Computed values

compound & system & theory & remark & result \\
\hline
methylated amorphous SiO2 (a model of SiOCH), with 2.8 Si-CH3 and 1.4 OH per nm², carrying the product of O-H* + Ru(dmpd)2 → O-Ru(dmpd)* + Hdmpd & reaction Ru(dmpd)* + H2 → RuH* + Hdmpd, surface cell area 1.45 nm², p = 10 Pa & transition-state theory on rev-vdW-DF2//r²SCAN+rVV10 & not checked against measurements; a spin crossing wasn't calculated; one patch of a glass that a learned potential made; the precursor's own reaction is doubtful; the slab may have a lower form & Arrhenius activation energy referenced to the adsorbed state at 250 °C 0.26 eV; common logarithm of the forward reaction rate coefficient (per second, from the adsorbed state) at 250 °C 10.1; log10(k$_{rev}$/s⁻¹) at 250 °C 12.4; log10 of forward reaction events per site per second at 250 °C, disregarding the reverse reaction 3.1 \\
a-HfO$_2$ with 6.7 F/nm² & tricarbonyl(trimethylenemethane)ruthenium adsorbed on a full inhibitor layer of butanethiol (bound by BuSH + F* → C4H9S* + HF; 4.2 per nm²), 1.19 nm² periodic slab model & r²SCAN+rVV10 & not checked against measurements; one patch of a glass that a learned potential made; the slab has a lower form & molecular adsorption energy, E(surface + molecule) − E(surface) − E(molecule) -0.69 eV \\
H-terminated Co(0001) with one H atom in every fcc hollow & reaction MoCl5 → MoCl4* + Cl*, surface cell area 0.84 nm², p = 10 Pa & transition-state theory on r²SCAN+rVV10 & this method missed its lab check on sticking probabilities; a product has no bond to the surface, and might desorb; a structure isn't fully relaxed; another reaction may be faster; the adsorbed molecule has a nearly broken bond; the product can fall back, so it assumes a further step that takes 1 s; the saddle may be that of another motion & log10 of the net rate per site in s⁻¹ at 150 °C, for this reaction in the absence of competing ones -9.5; log10 of the net rate per site in s⁻¹ at 250 °C, for this reaction in the absence of competing ones -10.0; log10 of the net rate per site in s⁻¹ at 350 °C, for this reaction in the absence of competing ones -10.2; log10 of the net rate per site in s⁻¹ at 450 °C, for this reaction in the absence of competing ones -10.4 \\
bare Ru(0001) & reaction Ru(tmm)(CO)3 → Ru(tmm)(CO)3* (between the inhibitors; Ru(tmm)(CO)3 = tricarbonyl(trimethylenemethane)ruthenium) at a full inhibitor layer of (tert-butyl)(dimethylamino)dimethylsilane (bound by SiMe2(tBu)(NMe2) → SiC8H20N* + ½ H2; 1.9 per nm²), 1.57 nm² cell, gas at 10 Pa & transition-state theory on r²SCAN+rVV10 & not checked against measurements; from a constrained structure, not a true saddle; the inhibitors move aside, over an unknown barrier; the top may be a constrained point on the way into the layer; with estimated vibrations & lg(A/s⁻¹) for the forward reaction of the adsorbed reactant, T = 250 °C 12.1; common logarithm of the forward reaction rate coefficient (per second, from the adsorbed state) at 250 °C -2.1 \\
amorphous MoO3 with 4.1 OH per nm² (a model of molybdenum's native oxide) & reaction O-H* + HfCl4 → O-HfCl3* + HCl at a full inhibitor layer of pyridine (bound by pyridine → C5H4N* + H*; 2.0 per nm²), less one molecule per cell,, 1.46 nm² cell & HSE06-D3(BJ)//r²SCAN+rVV10 & not checked against measurements; one patch of a glass that a learned potential made & ΔE$_r$ for non-interacting reactants going to non-interacting products -0.72 eV \\
clean Mo(110) surface & reaction MoF6 → MoF4* + F* + F* at a full inhibitor layer of (dimethylamino)trimethylsilane (bound by SiMe3(NMe2) → SiC5H14N* + ½ H2; 2.0 per nm²), less one molecule per cell,, surface cell area 1.54 nm², p = 10 Pa & transition-state theory on r²SCAN+rVV10 & not checked against measurements; from a constrained structure, not a true saddle; other bonds change too; with estimated vibrations & log10 of the net rate per site in s⁻¹ at 250 °C, for this reaction in the absence of competing ones 4.2; log10 of the net rate per site in s⁻¹ at 400 °C, for this reaction in the absence of competing ones 4.1; log10 of the net rate per site in s⁻¹ at 550 °C, for this reaction in the absence of competing ones 4.1 \\
a-Si$_3$N$_4$ surface at coverages of 4.3 nm⁻² for F and 4.3 nm⁻² for NH & reaction N-H* + Ru(EtCp)2 → N-Ru(EtCp)* + EtCpH (Ru(EtCp)2 = bis(ethylcyclopentadienyl)ruthenium), surface cell area 1.16 nm², p = 10 Pa & transition-state theory on HSE06-D3(BJ)//r²SCAN+rVV10 & not checked against measurements; its edge-sharing tetrahedra may be unusually reactive; one patch of a glass that a learned potential made; the slab has a lower form & Arrhenius activation energy for desorption of the gaseous product at 250 °C 1.54 eV; decadic logarithm of the rate constant for release of the gaseous product from the surface in s⁻¹ at 250 °C 4.7 \\
clean Rh(111) surface & bis(ethylcyclopentadienyl)ruthenium adsorbed on a full inhibitor layer of aniline (bound by aniline → C6H6N* + ½ H2; 3.0 per nm²), 0.99 nm² periodic slab model & transition-state theory on r²SCAN+rVV10 & not checked against measurements; crowded by its periodic images; r2SCAN+rVV10's magnetism here may be an artefact; with estimated vibrations & molecular desorption activation energy from the local Arrhenius slope at 250 °C 1.06 eV; log10(ν$_{des}$ / s⁻¹) for desorption of the intact molecule at 250 °C 18.2; log10 k$_{des}$ (k$_{des}$ in s⁻¹) for desorption of the intact molecule at 150 °C 5.6; log10 k$_{des}$ (k$_{des}$ in s⁻¹) for desorption of the intact molecule at 250 °C 8.0; log10 k$_{des}$ (k$_{des}$ in s⁻¹) for desorption of the intact molecule at 350 °C 9.7 \\
native cobalt oxide, modelled as wurtzite CoO(0001) with 5.7 bridging OH/nm² & reaction O-H* + MoO2Cl2 → O-MoO2Cl* + HCl at a full inhibitor layer of acetylacetone (enol) (bound by Hacac + OH* → C5H7O2* + H2O; 2.8 per nm²), 1.40 nm² periodic slab model & r²SCAN+rVV10 & not checked against measurements; from a constrained structure, not a true saddle; the top may be a constrained point on the way into the layer; the true top may be higher & transition-state energy relative to the separated reactants -0.81 eV; activation energy from the adsorbed state 1.73 eV; increase in TS energy caused by the inhibitor, relative to the uninhibited surface, each at its best site 0.83 eV \\
distorted cubic TaN(100), bare & reaction BuSH → SBu* + H* (by S-H scission, on the surface's metal atoms; BuSH = butanethiol), 1.54 nm² periodic slab model & RPBE//r²SCAN+rVV10 & not checked against measurements; a structure isn't fully relaxed; its electronic state is in doubt; the ideal slab's distortion is peculiar to this cell & annealed-surface reaction energy, separated reactants to adsorbed products -1.45 eV \\
amorphous Al$_2$O$_3$ with 7.2 OH/nm² & reaction O-[C4H12NSi]* + MoO2(acac)2 → O-MoO(acac)2(O[C4H12NSi])* (MoO2(acac)2 = bis(acetylacetonato)dioxomolybdenum) at a full inhibitor layer of bis(dimethylamino)dimethylsilane (bound by SiMe2(NMe2)2 + H* → SiC4H12N* + C2H7N; 1.8 per nm²), surface cell area 1.11 nm², p = 10 Pa & transition-state theory on ωB97M-V//r²SCAN+rVV10 & not checked against measurements; crowded by its periodic images; one patch of a glass that a learned potential made; the slab has a lower form; with estimated vibrations & common logarithm of the forward reaction rate coefficient (per second, from the adsorbed state) at 250 °C -17.1 \\
clean W(110) surface & reaction AlEt3 → AlEt2* + Et* (AlEt3 = triethylaluminium) at a full inhibitor layer of aniline (bound by aniline → C6H6N* + ½ H2; 2.7 per nm²), 1.48 nm² periodic slab model & r²SCAN+rVV10 & an unconfirmed saddle & reacting Al-C distance at the transition state 2.15 Å; reacting Al-W distance at the transition state 2.99 Å; reacting C-W distance at the transition state 2.73 Å \\
amorphous Ta2O5 with 4.7 OH per nm², carrying the product of Ru(PhEt)(Et-chd) → RuC8H12* + C8H10* (and then C8H10 leaves to the gas) & reaction Ru(Et-chd)* + H2 → RuH(Et-chd·H)*, surface cell area 1.27 nm², p = 10 Pa & transition-state theory on rev-vdW-DF2//r²SCAN+rVV10 & not checked against measurements; a barrierless path may exist; a lower path may exist; includes a rearrangement of the surface; one patch of a glass that a learned potential made; the precursor's own reaction is doubtful; the slab has a lower form; with estimated vibrations & common logarithm of the forward reaction rate coefficient (per second, from the adsorbed state) at 250 °C 5.8 \\
amorphous InGaZnO$_4$ with 6.9 OH/nm² & reaction RuCp2 → Ru(C5H5)* + C5H5* (RuCp2 = bis(cyclopentadienyl)ruthenium), surface cell area 1.16 nm², p = 10 Pa & transition-state theory on rev-vdW-DF2//r²SCAN+rVV10 & this method missed its lab check on sticking probabilities; one patch of a glass that a learned potential made; other bonds change too; the product can fall back, so it assumes a further step that takes 1 s; the saddle may be that of another motion; the slab has a lower form; with estimated vibrations & log10 of the net rate per site in s⁻¹ at 150 °C, for this reaction in the absence of competing ones -29.2; log10 of the net rate per site in s⁻¹ at 250 °C, for this reaction in the absence of competing ones -26.3; log10 of the net rate per site in s⁻¹ at 350 °C, for this reaction in the absence of competing ones -24.3; log10 of the net rate per site in s⁻¹ at 450 °C, for this reaction in the absence of competing ones -22.8 \\
bare TiN(100) & reaction MoCl5 → MoCl5* (between the inhibitors) at a full inhibitor layer of benzenethiol (bound by PhSH → C6H5S* + ½ H2; 2.8 per nm²), 1.78 nm² cell & rev-vdW-DF2//r²SCAN+rVV10 & not checked against measurements; the inhibitors move aside, over an unknown barrier & energy of the adsorbed products relative to the separated reactants -2.31 eV \\
clean Cu(100) surface & tricarbonyl(trimethylenemethane)ruthenium adsorbed, 1.01 nm² periodic slab model & rev-vdW-DF2//r²SCAN+rVV10 & this method missed its lab check on desorption; the adsorbed molecule has a nearly broken bond & molecular adsorption energy, E(surface + molecule) − E(surface) − E(molecule) -1.32 eV \\